DFT results

Zr2CoAs4 (P-4m2, no. 115) | hybrid DFT (HSE06) | theoretical band-gap energy 0.00 eV
NaAlI4 (I-4, no. 82) | DFT-PBEsol | softest optical mode frequency at q = 0 (negative if unstable) 18.29 cm-1 | ⟨ε_∞⟩ 3.199 | direction-averaged n(0) 1.789 | birefringence Δn (n_e − n_o) 0.013
ScTl2InCl6 (R3, no. 146), -3% [1-100] uniaxial strain | DFT-PBEsol (remark: without LO-TO splitting) | highest optical phonon frequency at Γ 270 cm-1
TiV2Mo (Fm-3m, no. 225) | DFT-PBEsol | average DOS within approximately ±0.2 eV of the Fermi level 1.718 states/eV per atom | Fermi-surface average of v_F 3.670 10⁵ m/s | intraband plasma frequency ω_p (isotropic average) 7.430 eV | ⟨ρλ⟩ (orientational average) 3.859 10⁻¹⁶ Ω m²
Ba2CaCl6 (P-62m, no. 189), same cell size and shape as Ba2SrCl6 | PBE0-1/3+SOC | theoretical band-gap energy 6.97 eV
Ga6AsSb5 (Pmm2, no. 25) | PET-MAD-S 1.6 (machine-learned potential) | polycrystalline shear modulus in the Voigt-Reuss-Hill approximation 31.38 GPa | Hill Young's modulus E_H 78.11 GPa | isotropic Poisson ratio (VRH) 0.244 | Vickers hardness (empirical model) 4.739 GPa | longitudinal sound velocity v_l (polycrystalline) 4.115 km s⁻¹ | transverse sound velocity v_t of the polycrystalline aggregate 2.393 km s⁻¹
CaPbF4 (P4/mmm, no. 123) | DFT (r2SCAN) | crystal density 5.828 g/cm^3 | average nearest-neighbor distance 2.423 Å | mean bond length at the Ca site for 8-fold coordination 2.402 Å | mean bond length at the Pb site for 8-fold coordination 2.530 Å
MoPt3 (P63/mmc) | DFT (LDA) (remark: doubtful: it includes the strain energy of another functional's geometry) | E_form -0.26 eV/atom